Computed values

Within DFT-r2SCAN, iron diboride (space group #62) is found to have a calculated density of 6.06 g cm⁻³, a decomposition energy ΔEd (compound minus competing phases) of 40 meV atom⁻¹ and a cohesion energy of 5.82 eV per atom.
CaCd₂ (space group #74) was studied in DFT-r2SCAN, where its calculated density equals 5.62 g cm⁻³, its decomposition energy ΔEd (compound minus competing phases) equals -41 meV atom⁻¹, its cohesion energy equals 1.78 eV per atom and its Fermi-level density of states equals 0.56 per eV per atom.
Within DFT-r2SCAN, SrAu₂ (space group #191) is found to have a calculated density of 10.47 g cm⁻³, a decomposition energy ΔEd (compound minus competing phases) of -54 meV atom⁻¹, a cohesion energy of 3.67 eV per atom and a Fermi-level density of states of 0.29 per eV per atom.
Ti₈ON₇ (space group #225) was studied in DFT-r2SCAN, where its calculated density equals 5.41 g cm⁻³, its decomposition energy ΔEd (compound minus competing phases) equals 2 meV atom⁻¹, its cohesion energy equals 6.66 eV per atom and its Fermi-level density of states equals 0.39 per eV per atom.
Th₂Tl (space group #140) was studied in DFT-r2SCAN, where its calculated density equals 11.84 g cm⁻³, its decomposition energy ΔEd (compound minus competing phases) equals 3 meV atom⁻¹, its cohesion energy equals 4.82 eV per atom and its Fermi-level density of states equals 0.84 per eV per atom.
HfTaAlC (space group #187) was studied in r2SCAN+rVV10, where its calculated density equals 10.92 g cm⁻³, its decomposition energy ΔEd (compound minus competing phases) equals 38 meV atom⁻¹, its cohesion energy equals 7.32 eV per atom and its Fermi-level density of states equals 0.32 per eV per atom.
ordered In₀.₇₅Al₀.₂₅N (space group #8) was studied in DFT-r2SCAN, where its calculated density equals 6.26 g cm⁻³, its decomposition energy ΔEd (compound minus competing phases) equals 69 meV atom⁻¹ and its cohesion energy equals 4.16 eV per atom.
Within DFT-r2SCAN, NbWNi₆ (space group #123) is found to have a calculated density of 11.05 g cm⁻³, a decomposition energy ΔEd (compound minus competing phases) of 19 meV atom⁻¹, a cohesion energy of 5.45 eV per atom and a Fermi-level density of states of 0.48 per eV per atom.